First-principles data

NdNiC2 in Amm2 was studied in r²SCAN, where its volume equals 13.2 Å³ per atom.

The (111) facet of ZnAl2GeN4 in I-42m was studied in r²SCAN (remark: may be polar), where its surface energy equals 2.69 J/m².